Calculated properties

* LiTiSi2O6 pyroxene, (110) facet, slab thickness = 12.6 Å: DFT (r2SCAN) electron affinity (EA) 3.71 eV
* Cu3SbS4 (space group Pmn2_1), germanium-on-sulfur substitution (Ge_{S}) (site 3 of 3), 1 in every 16 substituted: DFT (r2SCAN) ΔE_sub 1.58 eV
* Sr3Pt4Ga7 (space group P-1), zinc-on-platinum substitution (Zn_{Pt}) (5-fold site), 1 in every 8 substituted: DFT (PBEsol) cell length a 4.371 Å, b-axis length 8.258 Å, unit-cell edge length c 8.541 Å, avg. dopant–NN distance (5 neighbors) 2.652 Å, volumetric strain based on volume per atom 0.344 %
* Ba2ZnNSb (space group P2_1/m): DFT (PBEsol) formation energy from the elements -0.76 eV/atom
* Y2IrNi (space group P2_1/m), (100) facet, slab thickness = 5.2 Å: HSE12+SOC density of states within about 0.2 eV of the Fermi energy 0.418 states/eV per atom
* InGaAlP3 (space group Pm): PBE0 calculated largest gap near E_F 2.849 eV, calculated E_LUMO − E_HOMO 2.849 eV
* Hf5CuZn4 (space group P4/mmm): DFT (PBEsol) B_0 130 GPa
* SnClBr (space group Pnma), neutral H interstitial, 24-atom cell, from the pure elements: rVV10 ΔE_f 2.19 eV
* Y5InSe4 (space group I4/m): DFT (r2SCAN) cell length a 9.287 Å, unit-cell edge length c 5.859 Å
* Ni5InP (space group P4/mmm), neutral indium-site vacancy (V_{In}), 28-atom supercell: vdW-DF2 density of states within about 0.4 eV of the Fermi energy 0.913 states/eV per atom
* MoNiAl10 (space group R-3), lithium-on-nickel substitution (Li_{Ni}), 1 in every 4 substituted: DFT (r2SCAN) density of states within about 0.4 eV of the Fermi energy 0.453 states/eV per atom
* HfPtPd2 (space group Cmcm), neutral hafnium-site vacancy (V_{Hf}), 32-atom host supercell, chemical potentials taken from the elemental phases: hybrid DFT (HSE06) (remark: doubtful: it includes the strain energy of another functional's geometry) ΔE_f 5.19 eV
* Sr2Ir2GaSi (space group P4mm): PET-OMat-S (machine-learned potential) average volume per atom 23.5 Å^3/atom
* K2MgC2O6 (space group R-3m), B substituting for C, 1 in 8: DFT (r2SCAN) net spin magnetization integrated over the cell 1 μB, largest local magnetic moment (spin contribution) 0.209 μB
* super-Cmcm indium monoantimonide, molybdenum-on-indium substitution (Mo_{In}) (site 1 of 2), 1 in every 12 substituted: DFT (r2SCAN) (remark: doubtful: it includes the strain energy of another functional's geometry) ΔE_sub 2.13 eV
* GeO2 (space group C2/m), (001) surface, 10.5 Å film: HISS calculated smallest valence-to-conduction band gap at the same k-point 5.815 eV [expt.: bulk GeO2 (rutile, P42/mnm): optical gap = 5.35 eV (direct-allowed transition)]